Computed values

ordered MoVS0.5Te3.5 (P3m1, trigonal), Ta replacing vanadium (6-fold site), 1 in 6 by DFT-LDA => density of states within about 0.4 eV of the Fermi level 0.483 states/eV per atom, spin polarisation near the Fermi level -6.93 %, net spin moment of the cell 3.919 μB, largest spin moment on one atom 0.880 μB
Ti2Cr2CN3 (R-3m) by r2SCAN meta-GGA => lattice constant a 2.989 Å, lattice constant c 28.84 Å